| compound | system | theory | remark | result |
|---|---|---|---|---|
| SiO2(101) (α-cristobalite, single SiOH: 4.9 nm⁻²) | O atom (in C2H6InO3; bonded to C and O) of the adsorbed product of the step O-InMe2* + O3 → O-InMe(CH2-OOOH)* (earlier: InMe3 binds at O-H and loses Me as CH4), 0.61 nm⁻² coverage | PBEsol ΔSCF on r2SCAN+rVV10 geometries | its lab check passed, but had no case like this; the product may have lower forms | O 1s binding energy (referenced to the vacuum level of the adsorbate-free surface, calibrated to one measured line) 539.21 eV; O 1s core-level shift with respect to the substrate line 1.27 eV |
| low-density a-InGaZnO4 model with ρ = 4.75 g·cm⁻³ | O atom (bonded to 1 In, 1 Ga and 1 Zn; 2.48 Å from the defect) at an O vacancy holding two H (charge +2; as one H on metal and a hydroxyl; the missing O was bonded to 2 In, 1 Ga and 1 Zn; nearest metals Zn at 2.0 Å, Ga at 2.1 Å, In at 2.6 Å, In at 2.7 Å and Ga at 3.3 Å) | r2SCAN | not checked against measurements; a learned potential made the glass; without the cell's charged background, about 0.2 eV higher per unit of positive charge; with the core hole its sign may differ | initial-state contribution to the O 1s binding energy shift from the average over O atoms in the defect-free film -0.25 eV; defect-induced initial-state shift in the O 1s binding energy of the same atom 0.33 eV |